Simulation summary

* TiWAl2 (space group Pmmm): TPSS E_f -0.23 eV/atom
* Tl2Ga2Se3Te (space group P3m1): DFT (LDA) E_f -0.27 eV/atom
* zinc tin trioxide (ZnSnO3) (space group C2/m): MACE-MPA-0 (machine-learned potential) E_f -1.70 eV/atom
* KRbInNaCl6 (space group F-43m): DFT-r2SCAN E_f -1.90 eV/atom
* CaAl2HfO6 (space group R32): DFT-PBEsol E_f -3.17 eV/atom
* ScB2N3 (space group C2/m): r²SCAN+rVV10 (remark: doubtful: it includes the strain energy of another functional's geometry) E_f -1.14 eV/atom
* MoReSTe3 (space group P3m1): r²SCAN+rVV10 E_f -0.17 eV/atom
* Sn2GePb (space group P3m1): WC E_f 0.17 eV/atom